First-principles data

crystal & symmetry & method & result \\
\hline
Ca$_6$InNi$_2$ & No. 71 & DFT (r2SCAN) & mean Bader effective charge Q$_B$ of Ca 1.16 e; mean Bader effective charge Q$_B$ of Ni -1.88 e; mean Bader effective charge Q$_B$ of In -2.56 e \\
Ag$_2$Sc$_2$Zn$_{15}$ & No. 166 & DFT (r2SCAN) & mean Bader effective charge Q$_B$ of Sc 1.55 e; mean Bader effective charge Q$_B$ of Ag -0.41 e; mean Bader effective charge Q$_B$ of Zn -0.15 e \\
RbLaCdTe3 & Cmcm & r2SCAN+rVV10 & mean Bader effective charge Q$_B$ of Rb 0.81 e; mean Bader effective charge Q$_B$ of La 1.75 e; mean Bader effective charge Q$_B$ of Cd 0.46 e; mean Bader effective charge Q$_B$ of Te -1.01 e \\
InZnZr & No. 65 & DFT (r2SCAN) & mean Bader effective charge Q$_B$ of Zr 1.13 e; mean Bader effective charge Q$_B$ of Zn -0.47 e; mean Bader effective charge Q$_B$ of In -0.67 e \\
Br$_6$GePbSn & No. 102 & r2SCAN+rVV10 & mean Bader effective charge Q$_B$ of Pb 1.22 e; mean Bader effective charge Q$_B$ of Sn 1.22 e; mean Bader effective charge Q$_B$ of Ge 1.03 e; mean Bader effective charge Q$_B$ of Br -0.58 e \\
C14H14FNO2 & P-1 & r2SCAN+rVV10 & mean Bader effective charge Q$_B$ of C 0.28 e; mean Bader effective charge Q$_B$ of H 0.04 e; mean Bader effective charge Q$_B$ of O -1.23 e; mean Bader effective charge Q$_B$ of N -1.32 e; mean Bader effective charge Q$_B$ of F -0.69 e \\
FeNbO$_6$Ta & No. 102 & r2SCAN+U & mean Bader effective charge Q$_B$ of Fe 1.55 e; mean Bader effective charge Q$_B$ of Ta 3.05 e; mean Bader effective charge Q$_B$ of Nb 2.91 e; mean Bader effective charge Q$_B$ of O -1.25 e \\
Cu$_2$Ge$_4$HfZr & No. 99 & DFT (r2SCAN) & mean Bader effective charge Q$_B$ of Hf 1.57 e; mean Bader effective charge Q$_B$ of Zr 1.53 e; mean Bader effective charge Q$_B$ of Cu -0.17 e; mean Bader effective charge Q$_B$ of Ge -0.69 e \\
In$_2$ScZr & No. 47 & DFT (r2SCAN) & mean Bader effective charge Q$_B$ of Sc 1.26 e; mean Bader effective charge Q$_B$ of Zr 0.84 e; mean Bader effective charge Q$_B$ of In -1.05 e \\
cubic NaO$_3$W & - & r2SCAN+U & mean Bader effective charge Q$_B$ of Na 0.91 e; mean Bader effective charge Q$_B$ of W 2.88 e; mean Bader effective charge Q$_B$ of O -1.26 e \\
C$_{15}$H$_{12}$N$_4$ & No. 2 & r2SCAN+rVV10 & mean Bader effective charge Q$_B$ of C 0.28 e; mean Bader effective charge Q$_B$ of H 0.07 e; mean Bader effective charge Q$_B$ of N -1.26 e \\
Ta3VS6 & P6322 & DFT (r2SCAN) & mean Bader effective charge Q$_B$ of Ta 1.65 e; mean Bader effective charge Q$_B$ of V 1.43 e; mean Bader effective charge Q$_B$ of S -1.06 e \\
BaO$_{12}$Sr$_3$Ti$_4$ & No. 123 & DFT (r2SCAN) & mean Bader effective charge Q$_B$ of Ba 1.56 e; mean Bader effective charge Q$_B$ of Sr 1.63 e; mean Bader effective charge Q$_B$ of Ti 2.33 e; mean Bader effective charge Q$_B$ of O -1.32 e \\
Ca$_2$InZn & No. 225 & DFT (r2SCAN) & mean Bader effective charge Q$_B$ of Ca 1.31 e; mean Bader effective charge Q$_B$ of Zn -1.02 e; mean Bader effective charge Q$_B$ of In -1.60 e \\
InLa$_2$LiS$_5$ & No. 36 & DFT (r2SCAN) & mean Bader effective charge Q$_B$ of Li 0.90 e; mean Bader effective charge Q$_B$ of La 1.95 e; mean Bader effective charge Q$_B$ of In 1.35 e; mean Bader effective charge Q$_B$ of S -1.23 e \\
Rb2Pb2Ge2O7 & P-3m1 & DFT (r2SCAN) & mean Bader effective charge Q$_B$ of Rb 0.87 e; mean Bader effective charge Q$_B$ of Pb 1.25 e; mean Bader effective charge Q$_B$ of Ge 2.46 e; mean Bader effective charge Q$_B$ of O -1.31 e \\
Pt$_4$Sb$_6$Sr & No. 15 & DFT (r2SCAN) & mean Bader effective charge Q$_B$ of Sr 1.53 e; mean Bader effective charge Q$_B$ of Pt -0.96 e; mean Bader effective charge Q$_B$ of Sb 0.38 e \\
HfTi & Cmcm & DFT (r2SCAN) & mean Bader effective charge Q$_B$ of Hf 0.04 e; mean Bader effective charge Q$_B$ of Ti -0.04 e \\
Ag$_{12}$AlSn$_3$ & No. 123 & DFT (r2SCAN) & mean Bader effective charge Q$_B$ of Ag -0.15 e; mean Bader effective charge Q$_B$ of Al 0.99 e; mean Bader effective charge Q$_B$ of Sn 0.25 e \\
C$_2$H$_8$BiGeNS$_4$ & No. 4 & r2SCAN+rVV10 & mean Bader effective charge Q$_B$ of N -1.12 e; mean Bader effective charge Q$_B$ of H 0.17 e; mean Bader effective charge Q$_B$ of Bi 1.41 e; mean Bader effective charge Q$_B$ of Ge 1.42 e; mean Bader effective charge Q$_B$ of C 0.26 e; mean Bader effective charge Q$_B$ of S -0.89 e \\
RbBa2PtO4 & I4/mmm & DFT (r2SCAN) & mean Bader effective charge Q$_B$ of Rb 0.79 e; mean Bader effective charge Q$_B$ of Ba 1.56 e; mean Bader effective charge Q$_B$ of Pt 0.96 e; mean Bader effective charge Q$_B$ of O -1.22 e \\
In$_3$O$_8$P$_2$ & No. 220 & DFT (r2SCAN) & mean Bader effective charge Q$_B$ of In 1.47 e; mean Bader effective charge Q$_B$ of P 3.87 e; mean Bader effective charge Q$_B$ of O -1.52 e \\
InN$_7$P$_4$ & No. 31 & DFT (r2SCAN) & mean Bader effective charge Q$_B$ of In 0.83 e; mean Bader effective charge Q$_B$ of P 3.63 e; mean Bader effective charge Q$_B$ of N -2.19 e \\
K3Ca2NpO6 & C2/m & r2SCAN+U & mean Bader effective charge Q$_B$ of K 0.81 e; mean Bader effective charge Q$_B$ of Ca 1.55 e; mean Bader effective charge Q$_B$ of Np 2.59 e; mean Bader effective charge Q$_B$ of O -1.35 e \\